[r2SCAN + SOC] HfSnO3 in R-3, mobile electrons: Seebeck coefficient (1e+18 cm⁻³ doping, 900 K) = -767 μV K⁻¹, Seebeck coefficient (1e+19 cm⁻³ doping, 900 K) = -568 μV K⁻¹, Seebeck coefficient (1e+20 cm⁻³ doping, 900 K) = -370 μV K⁻¹, Seebeck coefficient (1e+21 cm⁻³ doping, 900 K) = -171 μV K⁻¹
[r2SCAN + SOC] TlH2PO3 (thallium dihydrogen phosphite) in Pna2_1, mobile electrons: Seebeck coefficient (1e+18 cm⁻³ doping, 900 K) = -621 μV K⁻¹, Seebeck coefficient (1e+19 cm⁻³ doping, 900 K) = -424 μV K⁻¹, Seebeck coefficient (1e+20 cm⁻³ doping, 900 K) = -232 μV K⁻¹, Seebeck coefficient (1e+21 cm⁻³ doping, 900 K) = -77 μV K⁻¹
[r2SCAN + SOC] Ca2HfTiO6 in P2_1/c, hole transport: Seebeck coefficient (1e+18 cm⁻³ doping, 900 K) = 888 μV K⁻¹, Seebeck coefficient (1e+19 cm⁻³ doping, 900 K) = 689 μV K⁻¹, Seebeck coefficient (1e+20 cm⁻³ doping, 900 K) = 492 μV K⁻¹, Seebeck coefficient (1e+21 cm⁻³ doping, 900 K) = 301 μV K⁻¹
[HSE06 + SOC] AcOBr in P4/nmm, electrons: Seebeck coefficient (1e+18 cm⁻³ doping, 900 K) = -548 μV K⁻¹, Seebeck coefficient (1e+19 cm⁻³ doping, 900 K) = -351 μV K⁻¹, Seebeck coefficient (1e+20 cm⁻³ doping, 900 K) = -168 μV K⁻¹
[HSE06 + SOC] Li(NH3)B3H8 in Cc, mobile electrons: Seebeck coefficient (1e+18 cm⁻³ doping, 900 K) = -729 μV K⁻¹, Seebeck coefficient (1e+19 cm⁻³ doping, 900 K) = -531 μV K⁻¹, Seebeck coefficient (1e+20 cm⁻³ doping, 900 K) = -334 μV K⁻¹, Seebeck coefficient (1e+21 cm⁻³ doping, 900 K) = -145 μV K⁻¹
[r2SCAN + SOC] Ga2TeS2 in I41md, holes: Seebeck coefficient (1e+18 cm⁻³ doping, 900 K) = 791 μV K⁻¹, Seebeck coefficient (1e+19 cm⁻³ doping, 900 K) = 592 μV K⁻¹, Seebeck coefficient (1e+20 cm⁻³ doping, 900 K) = 395 μV K⁻¹, Seebeck coefficient (1e+21 cm⁻³ doping, 900 K) = 201 μV K⁻¹
[r2SCAN + SOC] BaGaAsO in P63mc, holes: Seebeck coefficient (1e+18 cm⁻³ doping, 900 K) = 626 μV K⁻¹, Seebeck coefficient (1e+19 cm⁻³ doping, 900 K) = 432 μV K⁻¹, Seebeck coefficient (1e+20 cm⁻³ doping, 900 K) = 251 μV K⁻¹, Seebeck coefficient (1e+21 cm⁻³ doping, 900 K) = 102 μV K⁻¹
[r2SCAN + SOC] UH12C8O6 in P-1, hole transport: Seebeck coefficient (1e+18 cm⁻³ doping, 900 K) = 778 μV K⁻¹, Seebeck coefficient (1e+19 cm⁻³ doping, 900 K) = 579 μV K⁻¹, Seebeck coefficient (1e+20 cm⁻³ doping, 900 K) = 380 μV K⁻¹, Seebeck coefficient (1e+21 cm⁻³ doping, 900 K) = 179 μV K⁻¹
[r2SCAN + SOC] MgSnAsP in I2_12_12_1, hole transport: Seebeck coefficient (1e+18 cm⁻³ doping, 900 K) = 706 μV K⁻¹, Seebeck coefficient (1e+19 cm⁻³ doping, 900 K) = 508 μV K⁻¹, Seebeck coefficient (1e+20 cm⁻³ doping, 900 K) = 315 μV K⁻¹, Seebeck coefficient (1e+21 cm⁻³ doping, 900 K) = 145 μV K⁻¹
[HSE06 + SOC] cotunnite-type lead(II) fluoride, hole transport: Seebeck coefficient (1e+18 cm⁻³ doping, 900 K) = 804 μV K⁻¹, Seebeck coefficient (1e+19 cm⁻³ doping, 900 K) = 606 μV K⁻¹, Seebeck coefficient (1e+20 cm⁻³ doping, 900 K) = 409 μV K⁻¹, Seebeck coefficient (1e+21 cm⁻³ doping, 900 K) = 221 μV K⁻¹
[r2SCAN + SOC] Lu3NbO7 in P-1, holes: Seebeck coefficient (1e+18 cm⁻³ doping, 900 K) = 800 μV K⁻¹, Seebeck coefficient (1e+19 cm⁻³ doping, 900 K) = 602 μV K⁻¹, Seebeck coefficient (1e+20 cm⁻³ doping, 900 K) = 404 μV K⁻¹, Seebeck coefficient (1e+21 cm⁻³ doping, 900 K) = 208 μV K⁻¹
[r2SCAN + SOC] BaAl2O4 (barium aluminate) in Ama2, hole transport: Seebeck coefficient (1e+18 cm⁻³ doping, 900 K) = 781 μV K⁻¹, Seebeck coefficient (1e+19 cm⁻³ doping, 900 K) = 583 μV K⁻¹, Seebeck coefficient (1e+20 cm⁻³ doping, 900 K) = 386 μV K⁻¹, Seebeck coefficient (1e+21 cm⁻³ doping, 900 K) = 200 μV K⁻¹
[r2SCAN + SOC] C2H6BaN8O4 in C2/c, mobile electrons: Seebeck coefficient (1e+18 cm⁻³ doping, 900 K) = -778 μV K⁻¹, Seebeck coefficient (1e+19 cm⁻³ doping, 900 K) = -579 μV K⁻¹, Seebeck coefficient (1e+20 cm⁻³ doping, 900 K) = -380 μV K⁻¹, Seebeck coefficient (1e+21 cm⁻³ doping, 900 K) = -177 μV K⁻¹
[HSE06 + SOC] BaTiO3 (BTO) in Amm2, hole transport: Seebeck coefficient (1e+18 cm⁻³ doping, 900 K) = 825 μV K⁻¹, Seebeck coefficient (1e+19 cm⁻³ doping, 900 K) = 627 μV K⁻¹, Seebeck coefficient (1e+20 cm⁻³ doping, 900 K) = 429 μV K⁻¹, Seebeck coefficient (1e+21 cm⁻³ doping, 900 K) = 234 μV K⁻¹
[HSE06 + SOC] Cu2SiTe2Se in Cmc21, holes: Seebeck coefficient (1e+18 cm⁻³ doping, 900 K) = 373 μV K⁻¹, Seebeck coefficient (1e+19 cm⁻³ doping, 900 K) = 494 μV K⁻¹, Seebeck coefficient (1e+20 cm⁻³ doping, 900 K) = 304 μV K⁻¹, Seebeck coefficient (1e+21 cm⁻³ doping, 900 K) = 121 μV K⁻¹
[HSE06 + SOC] Lu3BiO3 in C2/m, electrons: Seebeck coefficient (1e+18 cm⁻³ doping, 900 K) = 314 μV K⁻¹, Seebeck coefficient (1e+19 cm⁻³ doping, 900 K) = 292 μV K⁻¹, Seebeck coefficient (1e+20 cm⁻³ doping, 900 K) = -137 μV K⁻¹, Seebeck coefficient (1e+21 cm⁻³ doping, 900 K) = -160 μV K⁻¹
[HSE06] ErCuPb in P63mc, electrons: Seebeck coefficient (1e+18 cm⁻³ doping, 900 K) = -27 μV K⁻¹, Seebeck coefficient (1e+19 cm⁻³ doping, 900 K) = -27 μV K⁻¹, Seebeck coefficient (1e+20 cm⁻³ doping, 900 K) = -27 μV K⁻¹, Seebeck coefficient (1e+21 cm⁻³ doping, 900 K) = -29 μV K⁻¹
[HSE06 + SOC] Cd3O2S in Cc, mobile electrons: Seebeck coefficient (1e+18 cm⁻³ doping, 900 K) = -403 μV K⁻¹, Seebeck coefficient (1e+19 cm⁻³ doping, 900 K) = -215 μV K⁻¹, Seebeck coefficient (1e+20 cm⁻³ doping, 900 K) = -78 μV K⁻¹
[HSE06 + SOC] Si2ON2 in Cmc21, holes: Seebeck coefficient (1e+18 cm⁻³ doping, 900 K) = 789 μV K⁻¹, Seebeck coefficient (1e+19 cm⁻³ doping, 900 K) = 590 μV K⁻¹, Seebeck coefficient (1e+20 cm⁻³ doping, 900 K) = 393 μV K⁻¹, Seebeck coefficient (1e+21 cm⁻³ doping, 900 K) = 206 μV K⁻¹
[HSE06 + SOC] CuSnAsS4 in Imma, mobile electrons: Seebeck coefficient (1e+18 cm⁻³ doping, 900 K) = -242 μV K⁻¹, Seebeck coefficient (1e+19 cm⁻³ doping, 900 K) = -348 μV K⁻¹, Seebeck coefficient (1e+20 cm⁻³ doping, 900 K) = -193 μV K⁻¹
[HSE06 + SOC] parakeldyshite (Na2ZrSi2O7) in P-1, hole transport: Seebeck coefficient (1e+18 cm⁻³ doping, 900 K) = 788 μV K⁻¹, Seebeck coefficient (1e+19 cm⁻³ doping, 900 K) = 590 μV K⁻¹, Seebeck coefficient (1e+20 cm⁻³ doping, 900 K) = 392 μV K⁻¹, Seebeck coefficient (1e+21 cm⁻³ doping, 900 K) = 198 μV K⁻¹
[r2SCAN + SOC] CaH2P2O7 (calcium acid pyrophosphate) in C2/c, mobile electrons: Seebeck coefficient (1e+18 cm⁻³ doping, 900 K) = -556 μV K⁻¹, Seebeck coefficient (1e+19 cm⁻³ doping, 900 K) = -359 μV K⁻¹, Seebeck coefficient (1e+20 cm⁻³ doping, 900 K) = -174 μV K⁻¹
[HSE06 + SOC] α-hafnium oxide phosphate, mobile electrons: Seebeck coefficient (1e+18 cm⁻³ doping, 900 K) = -728 μV K⁻¹, Seebeck coefficient (1e+19 cm⁻³ doping, 900 K) = -530 μV K⁻¹, Seebeck coefficient (1e+20 cm⁻³ doping, 900 K) = -332 μV K⁻¹, Seebeck coefficient (1e+21 cm⁻³ doping, 900 K) = -137 μV K⁻¹
[HSE06 + SOC] Sr2Zn3(PO4)2(TeO3)2 in P2_1/c, hole transport (remark: The holes are so heavy that they may hop rather than move in bands, which the calculation assumes): Seebeck coefficient (1e+18 cm⁻³ doping, 900 K) = 781 μV K⁻¹, Seebeck coefficient (1e+19 cm⁻³ doping, 900 K) = 582 μV K⁻¹, Seebeck coefficient (1e+20 cm⁻³ doping, 900 K) = 383 μV K⁻¹, Seebeck coefficient (1e+21 cm⁻³ doping, 900 K) = 177 μV K⁻¹